Q: What does PBEsol give for PtCo<sub>3</sub>SiGe<sub>3</sub> [Pm]?
A: The heat of formation is -0.43 eV per atom.

Task: estimate the r²SCAN+D3(BJ) result for TaMoC<sub>2</sub> [P4/mmm].
Answer: D(E) averaged from about 0.2 eV below to about 0.2 eV above E<sub>F</sub> 0.443 states/eV per atom